Computed values

formula; space group; system; theory; remark; result
monoclinic gallium sesquioxide; -; S-for-O substitution complexed with a native Ga interstitial (S_O–Ga_i); r2SCAN; "S_O–Ga_i(+7) may not be converged; S_O(+4) may not be converged; the host may rearrange around S_O(+4)"; binding energy (positive if they attract) (S_O(+4) + Ga_i(+3) → S_O–Ga_i(+7)) -2.47 eV
polar orthorhombic hafnium(IV) oxide; Pca2_1, No. 29; Sr-for-Hf substitution complexed with an Y-for-Hf substitution (SrHf–YHf); HSE06; "the host may rearrange around Sr_Hf–Y_Hf(+2); the host may rearrange around Sr_Hf(+2); the host may rearrange around Y_Hf(+1)"; binding energy (positive if they attract) (Fermi level at the host's own trapped hole's level) 0.12 eV
wurtzite zinc monoxide; P6_3mc, No. 186; N-for-O substitution complexed with a Sn-for-Zn substitution (NO–SnZn); r2SCAN; -; binding energy (positive if they attract) (N_O(-1) + Sn_Zn(+2) → N_O–Sn_Zn(+1)) 1.80 eV
bixbyite In2O3; Ia-3; Ge on In's site next to Si on In's site; HSE06; -; "binding energy (positive if they attract) (Fermi level at the host's own trapped hole's level) -0.01 eV; binding energy (positive if they attract) (Fermi level at mid-gap) -0.01 eV; binding energy (positive if they attract) (Fermi level at the conduction band's bottom) -0.01 eV; binding energy (positive if they attract) (between neutral defects) -0.01 eV"
InGaZnO4; P2/m; Mg on Zn's site next to N on O's site, an ordered alloy; r2SCAN; "Mg_Zn–N_O(+4) has rearranged away from the named sites; Mg_Zn–N_O(+4) may not be converged; N_O(+4) may not be converged"; binding energy (positive if they attract) (Mg_Zn(0) + N_O(+4) → Mg_Zn–N_O(+4)) -0.70 eV
ZB gallium monoarsenide; -; Mg-for-Ga substitution complexed with a H interstitial (Mg_Ga–H_i); r2SCAN; -; "binding energy (positive if they attract) (Mg_Ga(-1) + H_i(+1) → Mg_Ga–H_i(0)) 0.57 eV; binding energy (positive if they attract) (Mg_Ga(-1) + H_i(-1) → Mg_Ga–H_i(-2)) -0.13 eV"
α-quartz silicon(IV) oxide; -; C-for-O substitution complexed with a Zr-for-Si substitution (CO–ZrSi); r2SCAN; C_O–Zr_Si(-1) has rearranged away from the named sites; binding energy (positive if they attract) (C_O(-1) + Zr_Si(0) → C_O–Zr_Si(-1)) 0.49 eV
4H-carborundum; -; B-for-C substitution complexed with an O interstitial (B_C–O_i); HSE06; -; "binding energy (positive if they attract) (Fermi level at the valence band's top) 3.20 eV; binding energy (positive if they attract) (Fermi level at mid-gap) 1.09 eV; binding energy (positive if they attract) (Fermi level at the conduction band's bottom) -0.71 eV; binding energy (positive if they attract) (between neutral defects) 1.77 eV"